Calculated properties

[r²SCAN on r²SCAN+rVV10 geometries] clean a-Al2O3 slab, surface Al atom (bonded to 5 O; 2.4 Å below the adsorbate-free surface's top heavy atom) beside intact adsorbed acetic acid, coverage 0.90 per nm² (remark: one small patch, and a learned potential made the glass; at best metastable, as a reacted form is lower): Bader atomic charge q(Al) in the electronic ground state = 2.51 e, Bader charge on core-ionised Al, counting the hole's positive charge = 2.97 e